DFT results

ordered Mg0.5Hg0.5As2 in F222, (010) facet
functional: r2SCAN
remark: may be polar
surface energy: 0.68 J/m²

Nb4V3C6 in R3, (02-21) surface
functional: r2SCAN
surface energy: 2.43 J/m²

NaMg26Se26I in F-43m, (331) facet
functional: r2SCAN
remark: may be polar
surface energy: 0.65 J/m²

Sc2In(AsO4)3 in Imma, (110) facet
functional: r2SCAN
surface energy: 0.81 J/m²

Zn4PS2Cl in I-42m, (110) facet
functional: r2SCAN
surface energy: 0.51 J/m²

calcite-type ScBO3, (10-14) facet
functional: r2SCAN
surface energy: 0.96 J/m²

AuRhS2 in R3m, (10-14) facet
functional: r2SCAN+rVV10
remark: perhaps lowered by a distortion
surface energy: 0.75 J/m²

SiC in Cmc2_1, (110) facet
functional: r2SCAN
surface energy: 2.74 J/m²
experiment: SiC (phase not stated): mean surface energy = 2.8 J/m² (ceramic)